Simulation summary

Within r²SCAN, Ca3Ni2O5 (Immm) is found to have a crystallographic density D_x of 4.496 g/cm3, an average nearest-neighbour interatomic distance of 2.015 angstrom, a lattice parameter along the a axis of 3.265 angstrom, a lattice parameter b of 3.700 angstrom, a c-axis lattice parameter of 19.42 angstrom and an average of the 4 shortest interatomic distances from the Ni site of 1.866 angstrom.

HfZrLiZn (#99) was studied in r²SCAN, where its DOS within ~0.2 eV of E_F equals 0.969 states/eV per atom, its average electron speed at the Fermi level equals 2.463 10⁵ m/s, its Drude plasma energy ħω_p averaged over directions equals 3.625 eV, its in-plane Drude plasma frequency equals 3.495 eV, its bare c-axis plasma frequency ω_p,c equals 3.873 eV and its direction-averaged ρλ equals 12.11 10⁻¹⁶ Ω m².